DFT results

Formula	Space group	Theory	Result
CuLa2MnO6	C2/m, monoclinic	HSE06 hybrid DFT	calculated direct band gap 3.00 eV
Ga2TiF6	P-3m1	r²SCAN+U+rVV10	n(Ga 4s) per atom summed over filled states 1.5; occupied Ga 4s band center relative to the valence band maximum -3.36 eV; n(Ga 4p) per atom summed over filled states 0.8; occupied Ga 4p band center relative to the valence band maximum -4.41 eV; n(Ti 3d) per atom summed over filled states 1.7; occupied Ti 3d band center relative to the valence band maximum -7.30 eV
Br4EuRa	C2/c, monoclinic	r²SCAN+rVV10 shifted to the HSE06 gap	long-wavelength limit of the optical refractive index n_∞ 1.81; electronic dielectric constant 3.26; index of refraction n for 589 nm light 1.87; static electronic birefringence 0.076; birefringence Δn at 589 nm 0.174; reciprocal dispersive power 7.0
Au2CaEuSb2	P3m1, trigonal	r²SCAN+rVV10	magnetization M 1.2 μB/atom